DFT results

1. fcc Rh, (111) surface plane, 10.9 Å film: PBEsol surface energy 2.45 J m⁻²
2. Sc3GaN4 (Pm-3m): PET-OMAD-S (machine-learned potential) volume 10.8 Å³ per atom
3. Ga₂Zr (Cmmm), (010) surface plane, 6.5 Å film: PBE calculated bandgap 0.00 eV
4. GeMnP₂Se₆, neutral Ge-on-P antisite defect (Ge_P) in a sheet, 30-atom cell: PBEsol calculated maximum gap around the Fermi energy 0.315 eV, calculated electronic gap between occupied and empty levels 0.000 eV
5. Cd4ZnSe5 (I-4m2): LDA formation energy -0.55 eV atom⁻¹
6. PbSnSTe (R3m), (11-20) surface, 4.4 Å film: PBE valence band maximum below the vacuum level 4.71 eV
7. GeCrTe3 (R-3), sheet, 1 layer: LDA+U valence band maximum below the vacuum level 5.06 eV
8. Na₄SSe (P4/mmm), (101) surface plane, 11.5 Å film: HSE06@PBE calculated minimum direct energy gap 3.106 eV
9. HfMg (P6̄m2), (112̄0) surface plane, 4.6 Å film: PBE work function 3.46 eV
10. L10 MnGa (P4/mmm), (110) surface, 3.8 Å film: AM05 work function 4.19 eV
11. CoFe (P2/c): r2SCAN (remark: doubtful: it includes the strain energy of another functional's geometry) formation energy -0.10 eV atom⁻¹
12. CsCl-type CsI, neutral Cu at an interstitial site (Cuᵢ), 32-atom cell: PBE maximum host-atom displacement 0.349 Å